Simulation summary

rhodium zinc arsenide (Rh₄Zn₃As) in I4/mmm, No. 139, on the lattice of Rh4Zn3Sb / r2SCAN+SOC / calculated band gap: 0.0 eV
layered perovskite Sr₂RuO₄ in I4/mmm, No. 139 / PBEsol+DMFT / maximum dynamically screened moment of a d shell in the paramagnetic state: 0.847 μB / maximum instantaneous local moment of a d shell: 1.736 μB / QP mass enhancement: 1.938
CHBr₃ in P6₃, No. 173, at 8 GPa / HSE06+D3 / calculated minimum direct energy gap: 4.573 eV
ordered Sn₀.₅Ge₁.₅Pb₃ in I4̄m2, No. 119 / r2SCAN / lattice parameter a: 4.596 angstrom / cell length c: 33.37 angstrom / mass per unit volume: 7.442 g/cm³ / ⟨d_NN⟩: 2.805 angstrom / shortest Sn–neighbor distance in the first coordination shell: 2.899 angstrom / longest Sn bond length in the first coordination shell: 2.899 angstrom
intermetallic Y₃Au₂Mg₃ in P6̄2m, No. 189 / SG4 / formation enthalpy: -0.5 eV/atom
In4Al2NAs5 in P3m1, -3% biaxial strain in the (0001) plane, other dimensions held / PBE0 (remark: doubtful: the run may have ended in a false, metastable or unconverged electronic or spin state) / calculated minimum direct energy gap: 0.550 eV
Ba3SrMn2O6 in C2 / HSE06 / maximum atom-resolved spin moment: 3.651 μB
ordered Cs₀.₂₅Rb₀.₂₅K₀.₅CaBi in I4mm, No. 107, on the lattice of CsRbK2Ca4Sb4 / SCAN0 / calculated band gap: 2.3 eV
titanium manganese sulfide (TiMn₂S₆) in C2/m, No. 12, at 1 GPa / r2SCAN+rVV10 / atomic volume: 18 Å^3/atom
SbAsTe₃ in C2/m, No. 12 / PET-OMAD-S+D3(BJ) (machine-learned potential) / incompressibility: 51 GPa
Lu₂SiSe in R3̄m, No. 166 / PBEsol / formation enthalpy: -1.2 eV/atom
hafnium tantalum vanadium carbide (Hf₅TaVC₃) in P3m1, No. 156 / r2SCAN+SOC / DOS near E_F (about ±0.2 eV): 0.401 states/eV per atom / maximum atom-resolved spin moment: 2.060 μB / maximum absolute local orbital moment: 0.048 μB
titanium niobium vanadium nitride (TiNbV₂N₄) in P4/mmm, No. 123, +2% biaxial strain in the (110) plane / GFN1-xTB (tight binding) / E_strain: 4.711 meV per atom / average in-plane stress (tensile positive): 4.780 GPa
MgCo₂AsP in Cm, No. 8 / PBEsol (remark: doubtful: it relaxed to a cell whose proportions differ from the given one's by over 8%) / formation enthalpy: -0.5 eV/atom
Rb4BeAsP in P1 / r2SCAN+D3(BJ)-ATM (remark: doubtful: it includes the strain energy of another functional's geometry) / formation enthalpy: -0.5 eV/atom
lanthanum iron aluminum oxide (La₃FeAl₂O₉) in Cmmm, No. 65, +1.6% uniaxial strain along [010], other dimensions held / AM05 / total magnetic moment per atom: 0.3 μ_B/atom
TaW4Cr4 in I4/mmm, +2% biaxial strain in the (001) plane / MACE-MPA-0 (machine-learned potential) / E_strain: 17.49 meV per atom / average in-plane stress (tensile positive): 9.414 GPa
Sc4P2Se3 in C2/m / HSE06 / calculated band gap: 1.1 eV
Ag3SbO4 in C2/c, on the lattice of Ag3AsO4 / WC / DOS near E_F (about ±0.4 eV): 0.253 states/eV per atom
Pb₃SnSe₃Te in Amm2, No. 38, -1% biaxial strain in the (001) plane / GFN1-xTB (tight binding) / atomic volume: 26 Å^3/atom
nickel copper phosphide (Ni₅CuP) in P4/mmm, No. 123, on the lattice of Pt5CuP / optPBE-vdW / calculated band gap: 0.0 eV
intermetallic MnNi₂In₃ in P4/mmm, No. 123, at 1.5 GPa / HSE06 / DOS near E_F (about ±0.4 eV): 0.294 states/eV per atom / maximum atom-resolved spin moment: 4.351 μB
ordered MoOI₀.₅Cl₃.₅ in P1, No. 1, at 0.5 GPa / rev-vdW-DF2 (remark: doubtful) / hole effective mass (harmonic mean over directions): 2.009 m0
intermetallic La₂PtPd in Pmc2₁, No. 26 / PBEsol / calculated band gap: 0.0 eV